First-principles data

With DFT-PBE, we obtain for CoMn3Te4 (space group P-3m1) (remark: not the ground state) a density of 7.160 g/cm³, a mean distance to the nearest neighbour of 2.749 Å, a lattice constant a of 4.177 Å, a lattice constant c of 11.27 Å and a mean distance from the Co site to its 8 nearest neighbours of 2.707 Å.
With DFT-PBEsol, we obtain for PrAu2Al2 (space group P4/nmm) (+1.5% biaxial strain in the (110) plane, other dimensions held) a mean distance to the nearest neighbour of 2.711 Å, a shortest distance from Au to its first shell of neighbours of 2.516 Å and a longest distance from Au to its first shell of neighbours of 2.598 Å.
With GFN1-xTB (tight binding), we obtain for WNb2SnS8 (space group C2/m) a lowest optical phonon at the zone centre (negative if imaginary) of 31.28 cm⁻¹.
Calculations on TiZrGe2O8 (space group I-4m2) with DFT-PBE (remark: doubtful: it includes the strain energy of another functional's geometry) yield a formation energy of -2.3 eV/atom.
Calculations on YAgO3 (space group P63cm) with DFT-PBE yield a formation energy of -1.8 eV/atom.
With PBE+U, we obtain for PdV2O6 (space group R3) a calculated gap between filled and empty bands at the mesh's k-points, which can be wider than the band gap (0 if under 0.1 eV) of 0.71 eV.
With RPBE, we obtain for HfVN2 (space group P-6m2) a density of states within about 0.2 eV of the Fermi level of 0.424 states/eV per atom.
With GW (G0W0 from PBE), we obtain for ordered Sc0.5In0.5N (space group R-3m) (+1% biaxial strain in the (0001) plane) a calculated band gap of 2.6 eV.